Calculated properties

F-covered Rh(100) surface (atomic F adlayer), cell cross-section 1.16 nm^2 / r2SCAN+rVV10//rev-vdW-DF2 (remark: a forced packing, past saturation) / ΔE$_f$ per adsorbate at 18.9 nm^-2 vs. F$_2$(g), mean: -2.17 eV